Computed values

With rVV10, we obtain for TaMoRu₃Co₃ [P-4m2, #115] (remark: doubtful: it includes the strain energy of another functional's geometry) a heat of formation of -0.08 eV/atom.

With r²SCAN, we obtain for CaCuP [Amm2, #38] a heat of formation of -0.96 eV/atom.

With HSE, we obtain for FeCo₂Ni [I-4m2, #119] (+0.8% (001) biaxial strain) a computed E_g of 0.00 eV.

With PET-OMat-S (machine-learned potential), we obtain for HfZr₂Cu [P4/mmm, #123] a C44 of 67.37 GPa, a ν_H of 0.294, a longitudinal sound speed in the polycrystalline material of 4.410 km s⁻¹, a S-wave velocity of the polycrystalline material of 2.382 km s⁻¹ and a Debye temperature (elastic) of 291.5 K.

Calculations on Bi₂InS₄Cl [C2/m, #12] with GGA-PBEsol yield a m_e* of 0.25 m_e.

With r2SCAN+D3(BJ), we obtain for C₁₈H₁₀Cl₂O₂S₂ [P2₁/c, #14] a harmonic average of the effective mass of holes over crystal directions of 2.914 m_e.

Calculations on Ta2Mo4C3 [C2/m] (C2/m order with 39% unlike pairs) with r²SCAN yield a volume per atom of 12.9 A^3/atom.

With GGA-PBEsol, we obtain for Tl2NiSnTe4 [I-42m] (remark: doubtful: it relaxed to a cell whose proportions differ from the given one's by over 8%) a heat of formation of -0.09 eV/atom.

With HSE, we obtain for Ba₂VO₃H [Immm, #71] (under 12 GPa pressure) (remark: doubtful: the result may have an error that comes from the set-up or the analysis) a largest on-site spin moment of 1.472 Bohr magnetons.

Calculations on C₄₈H₂₆N₂₀ [P-1, #2] with rVV10 yield a d_max from N to its first coordination shell of 1.388 Å.

Calculations on Mg₃Zn₃Se₂Te₄ [P3m1, #156] with GGA-PBEsol yield a volume per atom of 28.3 A^3/atom.

Calculations on BaCaScNbO₆ [R3, #146] with SevenNet-0 (machine-learned potential) yield a Voigt–Reuss–Hill shear modulus of 68.70 GPa, a polycrystalline Young's modulus (Hill) of 175.7 GPa, a C11 of 253.0 GPa, a C12 of 98.94 GPa, a C13 of 79.46 GPa and a C33 of 187.8 GPa.

With r²SCAN, we obtain for In₄P₃Bi [I-42m, #121] a volume per atom of 28.4 A^3/atom.

Calculations on Fe7Ni2 [P-31m] with HSE yield a volume per atom of 12.3 A^3/atom.

Calculations on YbFCl [P4/nmm] with SCAN yield a m_e* of 0.48 m_e.

Calculations on PdNi₃ [C2/m, #12] (spin polarization neglected) with GGA-PBEsol (remark: doubtful: the average over energy may be far from the value at the Fermi level itself, and can even change the other way) yield a near-Fermi-level density of states (DOS, window half-width ≈ 0.2 eV) of 2.934 states/eV per atom.

With G0W0+BSE, we obtain for SrCa₂Sc₄O₉ [R32, #155] a lowest direct exciton binding energy of 0.979 eV, a spectral position of the lowest-energy bright exciton of 4.791 eV and a n_BSE(589 nm) of 1.997.

Calculations on PbGe3Se2Te2 [Fmm2] (on the lattice of Sn3PbSe2Te2) with HSE yield a computed E_g of 1.05 eV.

Calculations on VIrCoGe [P4mm] with HSE yield a lowest Γ-point phonon frequency excluding acoustic modes (imaginary reported as negative) of 94.56 cm⁻¹.

Calculations on Ti3NbCN3 [Amm2] with PET-OMat-S (machine-learned potential) (remark: without LO-TO splitting) yield a maximum zone-center phonon frequency (no LO-TO splitting) of 676 cm⁻¹.

With SG4, we obtain for Pt₂Ni₂AgRu₃ [P1, #1] (remark: doubtful: it includes the strain energy of another functional's geometry) a configurational energy (I4mm ordering taken as zero) of -30.17 meV atom⁻¹.

With GGA-PBEsol, we obtain for Ag₃GeS₄ [Pmn2₁, #31] (+2% uniaxial deformation along [001], cell otherwise fixed) a near-Fermi-level density of states (DOS, window half-width ≈ 0.4 eV) of 0.564 states/eV per atom, an E_strain of 2.903 meV atom⁻¹ and a uniaxial stress (tension positive) of 2.233 GPa.

Calculations on RbLiPb₂S₃ [Cm, #8] with PET-MAD-S 1.6 (machine-learned potential) (remark: doubtful: it relaxed to a cell whose proportions differ from the given one's by over 8%) yield a lowest Γ-point phonon frequency excluding acoustic modes (imaginary reported as negative) of 39.16 cm⁻¹.

Calculations on YPdCd [P-62m, #189] with GGA-PBEsol yield a volume per atom of 20.9 A^3/atom.